Simulation summary

MgScGe₂ [Amm2], +1.6% (001) biaxial strain, out-of-plane dimension fixed / PBEsol / average nearest-neighbour interatomic distance: 2.681 Å / min. Sc–1NN distance: 2.782 Å / distance from scandium to the furthest atom in its first coordination sphere: 3.013 Å
Pt2SeTe, sheet / LDA / average nearest-neighbour interatomic distance: 2.502 Å / geometric thickness (center to center of the outermost atoms): 3.914 Å / length of lattice vector a: 3.804 Å / avg. NN distance at the Se site (3 neighbors): 2.431 Å
BaSr2Sn3O9 [P4/mmm], on the lattice of BaSr2Ti3O9 / PBEsol / average nearest-neighbour interatomic distance: 2.117 Å / avg. NN distance at the Sn site (6 neighbors): 1.961 Å
AgGaSeTe [Cm], -2.4% uniaxial strain along [001], other dimensions held / r²SCAN / average nearest-neighbour interatomic distance: 2.628 Å / min. Te–1NN distance: 2.775 Å / distance from tellurium to the furthest atom in its first coordination sphere: 3.239 Å
BaPbZr₂O₆ [Pmm2] / LDA (remark: doubtful) / average nearest-neighbour interatomic distance: 2.153 Å / min. Ba–1NN distance: 2.830 Å
orthorhombic SRO, +2.4% (100) biaxial strain, out-of-plane dimension fixed / r²SCAN / average nearest-neighbour interatomic distance: 2.114 Å / min. Ru–1NN distance: 2.005 Å / distance from ruthenium to the furthest atom in its first coordination sphere: 2.039 Å
zinc indium sulfide [Fd-3m], lattice parameters set to NiIn₂S₄ values / PBEsol / average nearest-neighbour interatomic distance: 2.374 Å / avg. NN distance at the Zn site (4 neighbors): 2.298 Å
NbHfTe4 [P-6m2], on the lattice of NbReTe4 / rev-vdW-DF2 / average nearest-neighbour interatomic distance: 2.817 Å / avg. NN distance at the Hf site (6 neighbors): 2.845 Å
MnCoPtNi [Imma], (001) in-plane biaxial strain of -3% / PBEsol (remark: doubtful) / average nearest-neighbour interatomic distance: 2.530 Å / min. Pt–1NN distance: 2.530 Å
Hg₂SbBr [P3m1], lattice parameters set to Hg₂BiBr values / PBE / average nearest-neighbour interatomic distance: 2.913 Å / avg. NN distance at the Sb site (6 neighbors): 3.024 Å
Hf₂Zr₂Se₄Te₃S, 2D slab, ε = +2% along the shortest lattice translation, zero transverse strain / PBEsol / average nearest-neighbour interatomic distance: 2.665 Å / geometric thickness (center to center of the outermost atoms): 3.403 Å / min. Hf–1NN distance: 2.518 Å / distance from hafnium to the furthest atom in its first coordination sphere: 2.909 Å
AlSb [F-43m], +3% uniaxial strain along [001], other dimensions held / PBEsol / average nearest-neighbour interatomic distance: 2.692 Å / min. Sb–1NN distance: 2.692 Å / distance from antimony to the furthest atom in its first coordination sphere: 2.692 Å
In3GaAlP5 [Imm2], +3.6% shear strain between [100] and [010] / r²SCAN / average nearest-neighbour interatomic distance: 2.451 Å / min. P–1NN distance: 2.393 Å / distance from phosphorus to the furthest atom in its first coordination sphere: 2.542 Å
MgCd₃S₂Se₂ [Amm2], lattice parameters set to MgZn₃S₂Se₂ values / PBEsol / average nearest-neighbour interatomic distance: 2.425 Å / avg. NN distance at the Cd site (4 neighbors): 2.493 Å
lead selenite, 2D slab, under an in-plane biaxial strain of +1.5% / PBEsol / average nearest-neighbour interatomic distance: 1.832 Å / geometric thickness (center to center of the outermost atoms): 2.510 Å / min. Se–1NN distance: 1.678 Å / distance from selenium to the furthest atom in its first coordination sphere: 1.746 Å
BaCoSnS4 [I-4], on the lattice of BaCoSnSe4 / PBE / average nearest-neighbour interatomic distance: 2.468 Å / avg. NN distance at the S site (2 neighbors): 2.381 Å